r2SCAN+D4 with the gap of HSE06, with independent particles predicts that Br$_2$N$_4$SeZr$_4$ (R$\bar{3}$m, no. 166) has a film's extinction coefficient k at 248 nm of 1.16 and a film's refractive index n at 248 nm of 3.29.